At the PBE0 level, ordered Rb₀.₅Na₀.₅MgAs (#99) (remark: without LO-TO splitting) shows a maximum zone-center phonon frequency (no LO-TO splitting) of 306 cm-1.
At the DFT-r2SCAN level, ordered In₀.₅GaAl₀.₅NAs (#6) (on the lattice of InGa2AlN2P2) (remark: without LO-TO splitting) shows a maximum zone-center phonon frequency (no LO-TO splitting) of 569 cm-1.
According to DFT-PBEsol, In2SnSb (R3m) (remark: without LO-TO splitting) has a maximum zone-center phonon frequency (no LO-TO splitting) of 119 cm-1.
At the DFT-HSE06 level, RhPt₂Zn (#65) (-4.5% biaxial strain in the (001) plane, other dimensions held) (remark: without LO-TO splitting) shows a maximum zone-center phonon frequency (no LO-TO splitting) of 291 cm-1.
According to DFT-PBEsol, NbIr (#123) (+1.6% biaxial strain in the (110) plane) (remark: without LO-TO splitting) has a maximum zone-center phonon frequency (no LO-TO splitting) of 202 cm-1.
According to DFT-r2SCAN, ordered HgS₀.₆Se₀.₄ (#160) (remark: without LO-TO splitting) has a maximum zone-center phonon frequency (no LO-TO splitting) of 272 cm-1.
At the DFT-r2SCAN level, Pb2SnS2Te (P-3m1) (at 4 GPa) (remark: without LO-TO splitting) shows a maximum zone-center phonon frequency (no LO-TO splitting) of 234 cm-1.
At the DFT-r2SCAN level, LiIBr₂ (#194) (-2% uniaxial strain along [1-100]) (remark: without LO-TO splitting) shows a maximum zone-center phonon frequency (no LO-TO splitting) of 262 cm-1.
According to DFT-PBEsol, Ba₂Pb₂As₂O (#139) (on the lattice of Ba2Ca2As2O) (remark: without LO-TO splitting) has a maximum zone-center phonon frequency (no LO-TO splitting) of 230 cm-1.
According to PET-OMat-S+D3(BJ) (machine-learned potential), CaMg2NAs (P4/mmm) (remark: without LO-TO splitting) has a maximum zone-center phonon frequency (no LO-TO splitting) of 535 cm-1.
At the DFT-r2SCAN level, LaPdAs (#109) (remark: without LO-TO splitting) shows a maximum zone-center phonon frequency (no LO-TO splitting) of 228 cm-1.
At the DFT (LDA) level, Co₃Ni (#221) (at 6 GPa) (remark: without LO-TO splitting) shows a maximum zone-center phonon frequency (no LO-TO splitting) of 287 cm-1.